Computed values

Task: estimate the DD-PBE0 on HSE06 geometries result for the Cr_{i}-Sn_{Si} complex in diamond cubic silicon (charge +1, spin 5/2, about C2v symmetry, nucleus: Si with 4 Si at 2.33 to 2.42 Å and 1 Cr at 2.48 Å, 2.48 Å from the atom with the most spin, mean of 2 alike).
Answer: N↑ − N↓ in the atom's Voronoi cell 0.110 electrons

Q: What does r2SCAN+rVV10 give for the reaction 1/2 N2(g) → N(surface) on initially bare W(110), after adsorbing 10.6 N per nm² (0.85 nm² cell) (remark: this method missed its lab check; a rebuilt layer, which a real surface needn't reach)?
A: The cumulative average reaction energy up to this coverage, starting from zero is -1.73 eV and the average ΔE of reaction over the coverage range from 7.1 per nm² to the present coverage is -1.14 eV.

Task: estimate the DFT-r2SCAN result for an In atom (bonded to 5 O; 3.53 Å from the defect) at an O vacancy (charge +2; the missing O was bonded to 1 In and 2 Ga; nearest metals Ga at 2.1 Å, Ga at 2.2 Å, In at 2.3 Å, Ga at 3.2 Å and In at 3.5 Å) in amorphous In-Ga mixed oxide with a molar In-to-Ga ratio of 2:1 (remark: such values missed their lab check, which had only other elements; a learned potential made the glass).
Answer: ¹¹⁵In quadrupolar coupling constant C_Q 301 MHz and electric-field-gradient (EFG) asymmetry η 0.32

Q: What does HSE06 ΔSCF on r2SCAN+rVV10 geometries give for a surface O atom (bonded to H and 2 Al, and to Zr of the adsorbate; level with the adsorbate-free surface's top heavy atom) beside the adsorbed product of the step O-H* + O-Zr(C5H5)(NMe2)2* → (O)2Zr(C5H5)(NMe2)* + HNMe2 (earlier: ZrCp(NMe2)3 binds at O-H and loses NMe2 as HNMe2) on hydroxylated α-Al2O3 (0001) facet with bridge-bonded OH at a surface concentration of 15.3/nm² (coverage 0.73 per nm²) (remark: its lab check passed, but had no case like this; the product may have lower forms)?
A: The O 1s binding energy (referenced to the vacuum level of the adsorbate-free surface, calibrated to one measured line) is 536.11 eV and the ΔBE(O 1s) vs. the substrate peak is 1.96 eV.